Simulation summary

| Formula | Symmetry | System | Method | Remark | Result |
|---|---|---|---|---|---|
| Fe1 Pt5 | Cmmm, No. 65 | - | EAM (force field) | - | polycrystalline shear modulus in the Voigt-Reuss-Hill approximation 75.29 GPa; polycrystalline Young's modulus (Hill) 207.4 GPa; VRH Poisson's ratio 0.378; polycrystalline P-wave velocity 4.375 km/s; transverse acoustic velocity vT in polycrystalline form 1.941 km/s; Debye temperature (elastic) 268.8 K |
| hexagonal FeGe | P6/mmm | - | PET-OMat-S (machine-learned potential) | - | polycrystalline shear modulus in the Voigt-Reuss-Hill approximation 78.23 GPa; polycrystalline Young's modulus (Hill) 197.1 GPa; c11 270.4 GPa; c12 126.2 GPa; c13 50.67 GPa; c33 247.8 GPa |
| Ga3 Si1 Sr4 | Pmm2, No. 25 | - | PET-MAD-S 1.6 (machine-learned potential) | - | polycrystalline shear modulus in the Voigt-Reuss-Hill approximation 24.14 GPa; polycrystalline Young's modulus (Hill) 58.80 GPa; VRH Poisson's ratio 0.218; polycrystalline P-wave velocity 4.069 km/s; transverse acoustic velocity vT in polycrystalline form 2.444 km/s; Debye temperature (elastic) 258.5 K |
| Co6 Fe1 Ga3 | P2_1/m, No. 11 | - | MACE-MPA-0 (machine-learned potential) | - | polycrystalline shear modulus in the Voigt-Reuss-Hill approximation 78.25 GPa; polycrystalline Young's modulus (Hill) 205.3 GPa; VRH Poisson's ratio 0.312; polycrystalline P-wave velocity 5.731 km/s; transverse acoustic velocity vT in polycrystalline form 2.997 km/s; Debye temperature (elastic) 438.5 K |
| LaHg2Cd | Fm-3m | - | r2SCAN meta-GGA | - | polycrystalline shear modulus in the Voigt-Reuss-Hill approximation 17.24 GPa; polycrystalline Young's modulus (Hill) 47.40 GPa; c11 82.58 GPa; c12 53.38 GPa; c44 19.26 GPa; VRH Poisson's ratio 0.375 |
| ordered Sn0.6Ge0.1Si0.3 | R3m, No. 160 | - | PET-OMAD-S (machine-learned potential) | - | polycrystalline shear modulus in the Voigt-Reuss-Hill approximation 19.05 GPa; polycrystalline Young's modulus (Hill) 50.78 GPa; c11 79.28 GPa; c12 35.07 GPa; c13 33.08 GPa; c33 95.79 GPa |
| HfPdRuGa | F-43m | on the lattice of HfPdNiGa | MACE-MPA-0 (machine-learned potential) | - | polycrystalline shear modulus in the Voigt-Reuss-Hill approximation 36.13 GPa; polycrystalline Young's modulus (Hill) 102.5 GPa; c11 222.2 GPa; c12 201.9 GPa; c44 78.32 GPa; VRH Poisson's ratio 0.418 |
| Be1 Ge1 Na2 Sb2 | P3m1, No. 156 | - | DFT-LDA | - | polycrystalline shear modulus in the Voigt-Reuss-Hill approximation 18.07 GPa; polycrystalline Young's modulus (Hill) 46.39 GPa; c11 102.1 GPa; c12 29.91 GPa; c13 13.27 GPa |
| Ne | P6_3/mmc, No. 194 | at 1.5 GPa | HSE06+D3 | doubtful: the result may have an error that comes from the set-up or the analysis | polycrystalline shear modulus in the Voigt-Reuss-Hill approximation 3.96 GPa; polycrystalline Young's modulus (Hill) 10.77 GPa; c11 17.95 GPa; c12 12.71 GPa |
| Cu3 Hf2 Rh1 | P4mm, No. 99 | - | PET-MAD-S 1.6 (machine-learned potential) | - | polycrystalline shear modulus in the Voigt-Reuss-Hill approximation 34.84 GPa; polycrystalline Young's modulus (Hill) 96.48 GPa; c11 148.6 GPa; c12 138.5 GPa; c13 116.3 GPa; c33 223.7 GPa |
| Al4 As4 Hg1 Se1 | R3m, No. 160 | - | PET-OMAD-S+D3(BJ) (machine-learned potential) | - | polycrystalline shear modulus in the Voigt-Reuss-Hill approximation 31.22 GPa; polycrystalline Young's modulus (Hill) 81.40 GPa; c11 115.1 GPa; c12 46.69 GPa; c13 41.34 GPa; c33 133.6 GPa |
| BeZn4S3Se2 | I-4m2 | - | PET-MAD-S 1.6 (machine-learned potential) | - | polycrystalline shear modulus in the Voigt-Reuss-Hill approximation 37.03 GPa; polycrystalline Young's modulus (Hill) 94.82 GPa; c11 128.6 GPa; c12 29.19 GPa; c13 56.73 GPa; c33 105.0 GPa |
| Co3 Ga1 Mn2 | Cmmm, No. 65 | - | PET-OMat-S (machine-learned potential) | - | polycrystalline shear modulus in the Voigt-Reuss-Hill approximation 89.40 GPa; polycrystalline Young's modulus (Hill) 233.2 GPa; VRH Poisson's ratio 0.304; polycrystalline P-wave velocity 6.111 km/s; transverse acoustic velocity vT in polycrystalline form 3.241 km/s; Debye temperature (elastic) 476.5 K |
| Au1 I1 O2 Sr2 | R-3m, No. 166 | - | r2SCAN meta-GGA | - | polycrystalline shear modulus in the Voigt-Reuss-Hill approximation 18.15 GPa; polycrystalline Young's modulus (Hill) 48.46 GPa; c11 81.51 GPa; c12 40.71 GPa; c13 28.67 GPa |
| Fe1 Hf2 Zn1 | P4/mmm, No. 123 | - | PET-OMat-S (machine-learned potential) | - | polycrystalline shear modulus in the Voigt-Reuss-Hill approximation 42.61 GPa; polycrystalline Young's modulus (Hill) 114.3 GPa; c11 168.5 GPa; c12 81.09 GPa; c13 104.2 GPa; c33 169.6 GPa |
| Ag1 Cu5 Ni2 | C2/m, No. 12 | - | PET-OMat-S (machine-learned potential) | - | polycrystalline shear modulus in the Voigt-Reuss-Hill approximation 51.73 GPa; polycrystalline Young's modulus (Hill) 139.0 GPa; VRH Poisson's ratio 0.343; polycrystalline P-wave velocity 4.858 km/s; transverse acoustic velocity vT in polycrystalline form 2.372 km/s; Debye temperature (elastic) 344.1 K |